First-principles data

Q: What does r2SCAN+rVV10 give for a neutral Ge monovacancy (V_Ge) in rhombohedral Bi₂Ge₃Se₆ (space group R3m) (Ge-rich chemical potentials)?
A: The ΔE_f is -0.04 eV.